Simulation summary

We ran DFT-PBEsol on monoclinic HfV₂Te₄ (hafnium vanadium telluride) (space group No. 12) (remark: not the ground state) and found that its V/N is 24.2 Å³/atom. When cubic V-Ta-Fe compound VTaFe₄ (space group No. 216) is calculated with DFT-PBEsol (remark: doubtful), the V/N is 11.9 Å³/atom. When orthorhombic Mg-Pd compound MgPd₃ (space group No. 59) (external pressure of 3 GPa) is calculated with EAM (force field), the V/N is 15.8 Å³/atom. When tetragonal Ge₄SSeTe₂ (space group No. 121) is calculated with vdW-DF-C09, the V/N is 30.4 Å³/atom.